DFT results

ωB97M-V/SMD//B3LYP-D4 gives the intermediate in the aqueous cleavage of the Si-H bond of SiH3-H by NH2O⁻ (3 further explicit waters, etchant at 1 mol/L, associative path; at this point: adduct) a Wiberg bond order between the central Si and the leaving H of 0.90, an IAO atomic charge at the Si centre of 0.65 e, an IAO partial charge of the leaving hydrogen atom of -0.21 e and a bond order (Wiberg) of the new Si–O linkage of 0.34. r²SCAN+rVV10 gives AsH3 on anatase TiO2(101) fluorinated to 5.2 nm⁻² terminal F plus 5.2 nm⁻² bridging F (adsorbed without dissociation, 0.86/nm²) an E_def,surf of 0.01 eV, an adsorbate distortion energy of 0.00 eV, an interaction energy of the deformed adsorbate and surface of -0.23 eV, a nonlocal correlation contribution to the adsorption energy (dispersion) of -0.14 eV, a ΔZPE of adsorption of 0.02 eV and a highest harmonic wavenumber of the adsorbate of 2209 cm-1. HSE06 on r²SCAN+rVV10 geometries gives wurtzite GaN co-doped with Mg (25% of cation sites) and Ge (25% of cation sites) (zero stress, one Ga24Mg12Ge12N48 SQS supercell, best unconstrained minimum-energy path found for switching 48 f.u.) a theoretical VBM–CBM gap (at the transition state) of 2.42 eV. r²SCAN on PBEsol geometries predicts that randomly placed Al atoms on Ni sites in Ni3Al (trinickel aluminide) (Pm-3m) (16% Ni-site defects, equivalent to 12.0 in every 100 lattice sites, spins initialized ferromagnetically) (remark: any ferromagnetism of this host is weak, and may not be real; this functional tends to overestimate metals' moments) has a mean absolute local magnetic moment of 0.00 μB and a maximum magnitude of the on-site magnetic moment of 0.00 μB.